First-principles data

formula  case  functional  remark  change in Gibbs free energy on reaction at 1 bar per gaseous species and 25 °C [eV]  change in Gibbs free energy on reaction at 1 bar per gaseous species and 400 °C [eV]  change in Gibbs free energy on reaction at 1 bar per gaseous species and 900 °C [eV]
GeSe₂ in the amorphous state  reaction Se-Se + HBr → Se-Br + H-Se of one molecule with one Se-Se bond, at one 2.36 Å bond picked as typical, with the attacked Se bonded to 1 Ge and 1 Se, and the leaving Se to 1 Se and 1 Ge at an angle of 101° to the bond  r2SCAN+rVV10  this method missed its lab check on reaction energies; a learned potential made the glass  0.80  1.35  2.04
low-density amorphous SiO₂  reaction Si-O + NH3 → Si-NH2 + H-O of one molecule with one Si-O bond, one site selected for a low-lying transition state and product, d(Si–O) = 1.63 Å, ∠Si–O–Si = 160°, attacked Si with 4 O neighbors, leaving O with 2 Si  r2SCAN+rVV10  this method missed its lab check on reaction energies; the glass is a bond-switching model  0.38  0.99  1.75
hydrogenated amorphous silicon (a-Si:H) containing 10% hydrogen (H₁₂Si₁₀₈ supercell)  reaction Si-Si + HCl → Si-Cl + H-Si of one molecule with one Si-Si bond, scission of a representative 2.37 Å Si–Si bond, attacked end attached to 4 Si, leaving end to 4 Si at 90°, 96° and 116° relative to the scissile bond  r2SCAN+rVV10  this method missed its lab check on reaction energies; a learned potential made the glass; some cells of the glass have a lower form; the molecule splits at another bond first  1.58  2.16  2.90
borophosphosilicate glass with three B and two P to 14 Si (modelled as Si28B6P4O75)  reaction P-O + H2S → P-SH + H-O of one molecule with one P-O bond, at one 1.57 Å bond picked as typical, with the attacked P bonded to 4 O, and the leaving O to 1 P and 1 Si at an angle of 123° to the bond  r2SCAN+rVV10  this method missed its lab check on reaction energies; the glass is a bond-switching model  1.23  1.85  2.63
InGaZnO₄ in the amorphous state  reaction In-O + NH3 → In-NH2 + H-O of one molecule with one In-O bond, at one 2.27 Å bond picked for a low product, with the attacked In bonded to 5 O, and the leaving O to 1 Ga, 2 Zn and 1 In at angles of 90°, 95° and 118° to the bond  r2SCAN+rVV10  this method missed its lab check on reaction energies; a learned potential made the glass; other bonds change too; the search is unsure in glasses with a metal; the attacked bond doesn't fully break; includes a lasting rearrangement of the glass  0.37  1.02  1.86
non-crystalline SiOₓ of composition x = 1.75 (Si₄₀O₇₀ cell)  reaction Si-Si + HBr → Si-Br + H-Si of one molecule with one Si-Si bond, selected typical bond: 2.38 Å, target Si coordination: 3 O and 1 Si, leaving Si coordination: 3 O and 1 Si, angles to the bond at the leaving atom: 107°, 108°, 118°  r2SCAN+rVV10  this method missed its lab check on reaction energies; the glass is a bond-switching model  1.00  1.62  2.42
ZrSiO₄ in the amorphous state  reaction Si-O + H2 → Si-H + H-O of one molecule with one Si-O bond, single site picked for low TS energy, d(Si–O) = 1.59 Å, attacked Si coordination 4 O, leaving O coordination 1 Si + 1 Zr, ∠Si–O–Zr = 126°  r2SCAN+rVV10  this method missed its lab check on reaction energies; a learned potential made the glass; other bonds change too; the search is unsure in glasses with a metal; the attacked bond doesn't fully break  1.65  2.16  2.84
Hf₂Si₂O₅N₂ in the amorphous state  reaction Si-N + HCl → Si-Cl + H-N of one molecule with one Si-N bond, one representative 1.72 Å bond, attacked Si coordinated by 2 O and 2 N, leaving N by 3 Si at 109° and 128° to that bond  r2SCAN+rVV10  this method missed its lab check on reaction energies; a learned potential made the glass; other bonds change too; the search is unsure in glasses with a metal; the attacked bond doesn't fully break  1.27  1.88  2.67